Calculated properties

compound; symmetry; system; functional; remark; result
W; Pm-3n; Zn migration by the interstitial mechanism; DFT-r2SCAN; -; "Bader atomic charge of zinc in the transition-state configuration -0.52 e; transition-state zinc magnetic moment 0 μB; transition-state relaxation volume 18.0 Å³; minimum Zn-W distance at the transition state 2.17 angstrom"
hydroxyl-terminated wurtzite ZnO(0001) with bridging OH at a surface density of 5.6 nm⁻²; -; Zn atom (bonded to 2 C, and to O and 2 Zn of the surface) of intact adsorbed ZnEt2, θ = 0.92 nm⁻²; r²SCAN on r²SCAN+rVV10 geometries; "the slab has an unscreened polarization field; at best metastable, as a reacted form is lower; a bond of the surface opens"; "Bader effective charge of zinc in the ground state 0.95 e; QTAIM charge of Zn in the presence of the core hole, including the hole's charge 1.47 e; screening electrons gained by the adsorbate with the core hole (Bader count, which overstates charge transfer) 0.26"
tetragonal Ta; P4_2/mnm, no. 136; Zn diffusing interstitially; DFT-r2SCAN; -; "Bader atomic charge of zinc in the transition-state configuration -0.98 e; transition-state zinc magnetic moment 0 μB; transition-state relaxation volume 19.1 Å³; minimum Zn-Ta distance at the transition state 2.34 angstrom"
amorphous Ru72B28 with one Ru atom replaced by Zn; -; mean value over the sites sampled; DFT-r2SCAN; a learned potential made the glass; "Bader effective charge of Zn, positive for electron loss 0.43 e; atomic volume of Zn from Bader analysis 10.1 Å³; magnetic moment of Zn 0 μB; minimum interatomic distance to Zn 2.25 angstrom"